Simulation summary

We ran ωB97X-D3(BJ) on the reactant complex of the gas-phase ligand exchange Sc(MeCp)3 + AlCl3 → Sc(MeCp)2Cl + Al(MeCp)Cl2 (S = 0) and found that its entropy at 298 K and 1 bar relative to the separated reactants is -172.5 J/(mol K) and its total Hirshfeld charge on the first reactant's atoms is 0.43 e.
When Al on Si's site next to Al on Si's site in beta-Si3N4 (space group P63/m) (charge -1, spin 1/2, about Cs symmetry, nucleus: Si with 4 N at 1.72 to 1.73 Å, 1.73 Å from the atom with the most spin) is calculated with PBEsol on HSE06 geometries (remark: the isotropic part lacks core polarization), the isotropic ²⁹Si hyperfine coupling a is 22.1 MHz and the axial ²⁹Si hyperfine coupling b (A∥ = a + 2b) is 0.46 MHz.
We ran hybrid DFT (HSE06) on an O atom (bonded to 2 Si at 1.60 to 1.69 Å with an angle of 115°; 2.3 Å from the defect's centre; 2.8 Å into the amorphous SiO2 from the interface at the Si face (0001) of 4H-SiC) at interstitial H (charge -1; 3.1 Å into the amorphous SiO2 from the interface at the Si face (0001) of 4H-SiC) in a stack of nitrided SiO2 on the polar faces of 4H-SiC (remark: one small model of the interface) and found that its intrinsic-atomic-orbital (IAO) charge of O (ground state) is -0.94 e.
We ran rev-vdW-DF2 on the reaction Ir(acac)(CO)2* + O* → Ir(acac)(CO)* + CO2* on Ir(100) (acac: acetylacetonate) (remark: this method missed its lab check; only an estimate, as no saddle converged) and found that its activation barrier from the separately adsorbed reactants is 1.15 eV.
When an O atom (bonded to 3 Ga; 3.27 Å from the defect) at interstitial H (charge -1; as a hydroxyl; nearest metals Ga at 2.5 Å, Ga at 2.6 Å, In at 2.8 Å, In at 3.0 Å and In at 3.1 Å) in non-crystalline In-Ga oxide of metal composition In:Ga = 1:2 is calculated with LAK on r2SCAN geometries (remark: such values missed their lab check; a learned potential made the glass; metals trap two of the electrons, and in HSE06 such forms are almost never as stable as charge +1; includes a lasting rearrangement of the glass), the quadrupole coupling C_Q of ¹⁷O is -3.12 MHz.
When the reaction Ru(CH2CHCHCH2)(PhEt)* → Ru(cyclo[C(CH2CH2)CHCHCHCHCH])(CH2CHCHCH2)* + H* on Ru(10-15) precovered with 5.9 NH per nm² (1.69 nm² cell, PhEt: ethylbenzene) is calculated with rev-vdW-DF2 (remark: this method missed its lab check on clean surfaces' barriers; the barrier may be far too high, as the path may not begin at the reactant's lowest pose; the layer rearranges into a higher form than its reference, and a lower one may exist; the search may have missed a lower arrangement of the layer), the energy of the transition state relative to the gas-phase reactant is -1.89 eV.
We ran hybrid DFT (HSE06) on Zn_Si defect near the interface between amorphous SiO2 and the amorphous InGaZnO4 beneath it (layer: amorphous SiO2, distance from interface 2: 5.7 Å, bonded atoms: 4 O) (remark: one site in one model; includes a wider rearrangement of the stack; involves a charge at which the stack's own anions bond to each other; this method missed its lab check) and found that its transition level above valence band of amorphous InGaZnO4 (0/-2) is 2.03 eV, its transition level below conduction band of amorphous InGaZnO4 (0/-2) is 0.60 eV, its transition level above valence band of amorphous SiO2 (0/-2) is 2.81 eV and its transition level below conduction band of amorphous SiO2 (0/-2) is 4.66 eV.
We ran DFT (r2SCAN) on migration of the chlorine interstitial in molybdenum mononitride (MoN) (space group Pnma) (resting state Cl_N plus kicked-out N, rate-limiting saddle of three-dimensional migration, CN = 4 Mo + 5 N, off-lattice host Mo and N) (remark: rough, from a coarse k-mesh) and found that its relaxation volume is 25.2 Å³.